DFT results

HSE06 run on ZnLiRbH₄ in #11 finished: calculated band gap = 5.26 eV
r2SCAN+rVV10 run on TlLi₂Br₃ in #115 finished: volume = 26.6 Å³ per atom
r2SCAN run on Cr₁₂Ga₂Zn₃S₂₄ in #119 finished: field gradient Vzz (Ga) = -2.77 ×10²¹ V/m², field gradient's asymmetry (Ga) = 0.80, quadrupole coupling size (Ga) = 11.4 MHz, highest NQR line (Ga) = 6.30 MHz
r2SCAN run on Pt₉La₂Sr in #166 finished: states at the Fermi level per eV per atom of its element (Sr 4d) = 0.24, states at the Fermi level per eV per atom of its element (La 5d) = 0.32, states at the Fermi level per eV per atom of its element (La 4f) = 0.048, states at the Fermi level per eV per atom of its element (Pt 5d) = 0.67